First-principles data

* TiSi2 (titanium disilicide) in Fddd, point defect S_i, S takes a site of Si and pushes that atom out, under 1 bar each of H2S and H2, if no compound forms: r2SCAN (remark: not checked against measurements; the lowest interstitial has a host atom off its site, which may take a high barrier to reach) log10 of the solubility in S atoms per host atom (800 °C) -13.3